{"compound": "gas-phase dissociation SnMe(NH2)3 → Sn(NH2)3 + CH3", "method": "B2GP-PLYP-D3(BJ)//ωB97X-D3(BJ)", "remark": "not checked against measurements", "D_0 [eV]": 2.73}
{"compound": "gas-phase dissociation Cu(acac)(OH2) → Cu(acac) + H2O", "system": "acac: acetylacetonato", "method": "ωB97M-V//ωB97X-D3(BJ)", "remark": "not checked against measurements", "D_0 [eV]": 0.67}
{"compound": "vapor-phase WCl5(SH) splitting into neutral WCl5 and SH fragments", "method": "r²SCAN-D4//ωB97X-D3(BJ)", "remark": "not checked against measurements", "D_0 [eV]": 1.60}
{"compound": "dissociation of MnO3Cl into MnO2Cl and O in the gas phase", "method": "ωB97M-V//ωB97X-D3(BJ)", "remark": "not checked against measurements; unsure, as CCSD(T) disagrees; the double hybrid and the other functionals disagree; a ground state's spin is unsure", "D_0 [eV]": 2.48}
{"compound": "dissociation of IrS2 into IrS and S in the gas phase", "method": "r²SCAN-D4//ωB97X-D3(BJ)", "remark": "not checked against measurements", "D_0 [eV]": 4.42}
{"compound": "vapor-phase V(OH)4 splitting into neutral V(OH)3 and OH fragments", "method": "B2GP-PLYP-D3(BJ)//ωB97X-D3(BJ)", "remark": "not checked against measurements", "D_0 [eV]": 4.00}
{"compound": "vapor-phase BCl(NH2)2 splitting into neutral BCl(NH2) and NH2 fragments", "method": "B2GP-PLYP-D3(BJ)//ωB97X-D3(BJ)", "remark": "not checked against measurements", "D_0 [eV]": 5.45}
{"compound": "gas-phase dissociation Me-amd → CH3NC(CH3)N + CH3", "system": "parent molecule: the neutral radical of the N,N'-dimethylacetamidinato ligand", "method": "PBE0-D3(BJ)//ωB97X-D3(BJ)", "remark": "not checked against measurements", "D_0 [eV]": 3.13}
{"compound": "the gas-phase dissociation SiHEt → SiEt + H", "method": "ωB97M-V//ωB97X-D3(BJ)", "remark": "not checked against measurements", "D_0 [eV]": 3.26}
{"compound": "gas-phase dissociation Nb(NtBu)H → Nb(NtBu) + H", "method": "ωB97M-V//ωB97X-D3(BJ)", "remark": "not checked against measurements", "D_0 [eV]": 2.89}
{"compound": "dissociation of RuH2(PF3)4 into RuH(PF3)4 and H in the gas phase", "method": "B2GP-PLYP-D3(BJ)//ωB97X-D3(BJ)", "remark": "not checked against measurements", "D_0 [eV]": 3.11}
{"compound": "dissociation of GaCl(NH2) into Ga(NH2) and Cl in the gas phase", "method": "ωB97M-V//ωB97X-D3(BJ)", "remark": "not checked against measurements", "D_0 [eV]": 2.38}
{"compound": "gas-phase dissociation Ir(CO)(PMe3) → Ir(CO) + PMe3", "method": "PBE0-D3(BJ)//ωB97X-D3(BJ)", "remark": "not checked against measurements", "D_0 [eV]": 2.42}
{"compound": "gas-phase dissociation SiF(OMe)3 → Si(OMe)3 + F", "method": "B2GP-PLYP-D3(BJ)//ωB97X-D3(BJ)", "remark": "not checked against measurements", "D_0 [eV]": 7.01}
{"compound": "the gas-phase dissociation Ta(O)H(OiPr)2 → TaO(OiPr)2 + H", "method": "PBE0-D3(BJ)//ωB97X-D3(BJ)", "remark": "not checked against measurements", "D_0 [eV]": 3.37}
{"compound": "the gas-phase dissociation Ru(CO)2(PF3) → Ru(CO)(PF3) + CO", "method": "B2GP-PLYP-D3(BJ)//ωB97X-D3(BJ)", "remark": "not checked against measurements; a ground state's spin is unsure", "D_0 [eV]": 1.78}